Calculated properties

diamond cubic Si in Fd-3m, C on Si's site next to interstitial H, net spin 1 μB at charge 0 and 0 μB at charge -1 by DFT (r2SCAN) (remark: one charge would lose its carrier to a band; such energies were too low in their lab check) → vertical emission energy if radiative (hole capture at charge -1) 0.75 eV
wurtzite GaN, vacancy on the Ga sublattice (V(Ga)), overall spin moment 3 μB when the defect charge is 0, 2 μB when it is -1 by DD-r2SCAN (remark: the spin is unsure; such values missed their lab check) → vertical emission energy if radiative (electron capture at charge 0) 1.44 eV, vertical photoionization energy (electron release from charge -1) 2.51 eV, vertical emission energy if radiative (hole capture at charge -1) 1.18 eV, vertical photoionization energy (hole release from charge 0) 2.25 eV